Calculations on CrSi (space group P213) with r2SCAN+rVV10 yield a total magnetic moment per atom of 0.30 Bohr magnetons per atom.